* cubic rhodium silicide (Rh$_2$Si) (space group Fm$\bar{3}$m), elements: metals: r2SCAN meta-GGA energy of the cheapest swap of two unlike atoms 3.35 eV